{"compound": "conversion of adsorbed NH2 and adsorbed oxygen into adsorbed NH and adsorbed OH on Ni(111)", "method": "optB88-vdW//rev-vdW-DF2", "remark": "the same calculation in rev-vdW-DF2 missed its lab check", "E_act vs. separately adsorbed reactants [eV]": 1.06}